The (110) surface of B2 HfRu in Pm-3m (9.1 Å film) was studied in PBE (remark: doubtful: it includes the strain energy of another functional's geometry), where its surface formation energy equals 2.33 J m⁻².
The neutral La vacancy in hexagonal La$_2$O$_3$ in P-3m1, no. 164 (biaxially strained by +2% in the (0001) plane, cell of 30 atoms) was studied in PBE, where its maximum atom-resolved spin moment equals 0.270 μ_B.
RbSO2F(0 0 1) surface in P21/m (film thickness 13.6 Å) was studied in PBEsol, where its CBM depth below vacuum equals 2.26 eV.
TiWRh$_2$ in P4/mmm, no. 123 was studied in rev-vdW-DF2, where its electronic DOS in a window of about ±0.2 eV centered on the Fermi energy equals 0.884 states/eV per atom and its average band velocity magnitude at E$_F$ equals 3.907 10⁵ m/s.
Within SCAN, substitutional Bi on the S site in Sr$_4$SSe$_3$ in R-3m, no. 166 (sublattice concentration 1/4) is found to have a total spin moment per cell of 1 μ_B and a maximum atom-resolved spin moment of 0.458 μ_B.
Within PBEsol, neutral antisite Zn on the Pt sublattice in Cu3Au-type Pt$_3$Zn (32-atom host supercell) is found to have an average outward displacement of the defect's nearest neighbors of -0.016 Å and a largest displacement magnitude among host-lattice atoms of 0.045 Å.
Cu$_2$InAl$_3$ in Fmm2, no. 42 was studied in WC, where its electronic DOS in a window of about ±0.2 eV centered on the Fermi energy equals 0.346 states/eV per atom.
Within PBE, the (11-20) surface of Al2NP in P3m1 (6.9 Å film) is found to have an ionization potential (IP) of 5.29 eV.
Within LDA, a free-standing 2D crystal of AuBr in P4$_2$/ncm, no. 138 (number of layers: 2) is found to have an electron band mass of 0.95 mₑ.
Within r2SCAN, Ca$_2$MoWO$_8$ in I-4, no. 82 is found to have a calculated band gap E$_g$ of 3.99 eV.
Within PBE, a neutral Ge vacancy (site 2 of 2) in Ge-III (24-site supercell, all Δμ = 0 relative to the elemental phases) is found to have a formation energy E$_f$ of 1.76 eV.
CoFe(100) in Cmmm, no. 65 (7.0 Å thin film) was studied in r2SCAN (remark: doubtful: it includes the strain energy of another functional's geometry), where its surface formation energy equals 2.75 J m⁻².